compound; space group; system; functional; remark; result
In-Ga-Zn oxide (amorphous, 1:1:2 metal atomic ratio); -; "O atom (bonded to 2 In, 1 Ga and 1 Zn; 3.72 Å from the defect) at an O vacancy (charge 0; the missing O was bonded to 1 In, 1 Ga and 2 Zn; nearest metals Zn at 1.8 Å, Ga at 2.1 Å, In at 2.5 Å, Zn at 2.6 Å and Zn at 2.9 Å)"; DFT (r2SCAN); "such values missed their lab check; a learned potential made the glass; the sign means little, as η is near 1"; "quadrupole coupling C_Q of ¹⁷O -2.61 MHz; field-gradient asymmetry η 0.95"
4H-CSi; P63mc; yttrium atom occupying a silicon lattice site (YSi), 4H, Si(k) site, q = -1, free-carrier scattering neglected, directionally averaged; HSE06 (partly with r2SCAN force constants) + T-matrix and Boltzmann transport; "the same calculation in r2SCAN missed its lab check on dopants that give free carriers; the defect's scattering is probably a little low; from a small supercell, whose images affect the defect strongly"; "lattice thermal conductivity at 300 K (1e17 defects/cm³) 465 W/(m K); lattice thermal conductivity at 300 K (1e18 defects/cm³) 427 W/(m K); lattice thermal conductivity at 300 K (1e19 defects/cm³) 325 W/(m K); lattice thermal conductivity at 300 K (1e20 defects/cm³) 163 W/(m K)"
gas-phase reaction SiMe3(NEtMe) → SiMe3(NHMe) + C2H4; -; -; transition-state theory on CCSD(T)//PBE0-D3(BJ); not checked against measurements; "log10 of the high-pressure rate constant in s⁻¹ (200 °C) -17.5; log10 of the high-pressure rate constant in s⁻¹ (300 °C) -12.2; log10 of the high-pressure rate constant in s⁻¹ (400 °C) -8.4"
amorphous In-Ga mixed oxide with a molar In-to-Ga ratio of 1:5; -; "Ga atom (bonded to 5 O; to 4 O without the defect; 3.30 Å from the defect) at an O vacancy holding one H (charge -1; as H on metal; the missing O was bonded to 3 Ga; nearest metals Ga at 1.8 Å, Ga at 1.9 Å, Ga at 2.2 Å, Ga at 3.3 Å and Ga at 3.9 Å)"; DFT (r2SCAN); "such values missed their lab check; a learned potential made the glass; metals trap two of the electrons, and in HSE06 such forms are almost never as stable as charge +1"; "quadrupole coupling C_Q of ⁷¹Ga -27.3 MHz; field-gradient asymmetry η 0.66"